First-principles data

Within r2SCAN, tetragonal In5Y4Ca (No. 123) is found to have a bare intraband plasma frequency ħω_p of 3.63 eV, a smallest principal Drude plasma energy ħω_p of 3.04 eV, an energy of the lowest-lying plasmon of 12.26 eV, a −ε_1/ε_2 at 633 nm of 0.16, a fraction of incident sunlight absorbed by an opaque specimen of 39 % and a visible light transmittance of a 10 nm film of 19 %.
Within r2SCAN, hexagonal SnHfAs2 (No. 187) is found to have a bare intraband plasma frequency ħω_p of 2.64 eV, a smallest principal Drude plasma energy ħω_p of 1.04 eV, an energy of the lowest-lying plasmon of 17.31 eV, a fraction of incident sunlight absorbed by an opaque specimen of 48 %, a visible light transmittance of a 10 nm film of 18 % and a hyperbolic bandwidth of 0.18 eV.
monoclinic Ga5In2Mg4 (No. 10) was studied in r2SCAN, where its bare intraband plasma frequency ħω_p equals 7.19 eV, its smallest principal Drude plasma energy ħω_p equals 6.12 eV, its energy of the lowest-lying plasmon equals 12.74 eV, its −ε_1/ε_2 at 633 nm equals 2.0, its fraction of incident sunlight absorbed by an opaque specimen equals 14 % and its visible light transmittance of a 10 nm film equals 17 %.
Sn4Bi (R-3m) was studied in r2SCAN+rVV10, where its bare intraband plasma frequency ħω_p equals 9.61 eV, its smallest principal Drude plasma energy ħω_p equals 8.91 eV, its energy of the lowest-lying plasmon equals 13.63 eV, its −ε_1/ε_2 at 633 nm equals 1.2, its fraction of incident sunlight absorbed by an opaque specimen equals 14 % and its visible light transmittance of a 10 nm film equals 10 %.
tetragonal Ga3InPt4Ba2 (No. 115) was studied in r2SCAN, where its bare intraband plasma frequency ħω_p equals 4.62 eV, its smallest principal Drude plasma energy ħω_p equals 3.03 eV, its energy of the lowest-lying plasmon equals 11.82 eV, its −ε_1/ε_2 at 633 nm equals 0.65, its fraction of incident sunlight absorbed by an opaque specimen equals 36 % and its visible light transmittance of a 10 nm film equals 36 %.
Within r2SCAN, tetragonal FeMo2Ta3 (No. 123) is found to have a bare intraband plasma frequency ħω_p of 4.78 eV, a smallest principal Drude plasma energy ħω_p of 3.43 eV, an energy of the lowest-lying plasmon of 22.67 eV, a fraction of incident sunlight absorbed by an opaque specimen of 37 %, a visible light transmittance of a 10 nm film of 19 % and a hyperbolic bandwidth of 0.00 eV.
orthorhombic Ni2Sc3Ge3 (No. 63) was studied in r2SCAN, where its bare intraband plasma frequency ħω_p equals 2.63 eV, its smallest principal Drude plasma energy ħω_p equals 2.07 eV, its energy of the lowest-lying plasmon equals 16.54 eV, its fraction of incident sunlight absorbed by an opaque specimen equals 49 %, its visible light transmittance of a 10 nm film equals 27 % and its hyperbolic bandwidth equals 0.00 eV.
orthorhombic Ga4NiTm (No. 63) was studied in r2SCAN, where its bare intraband plasma frequency ħω_p equals 4.90 eV, its smallest principal Drude plasma energy ħω_p equals 3.68 eV, its energy of the lowest-lying plasmon equals 14.77 eV, its −ε_1/ε_2 at 633 nm equals 0.11, its fraction of incident sunlight absorbed by an opaque specimen equals 35 % and its visible light transmittance of a 10 nm film equals 16 %.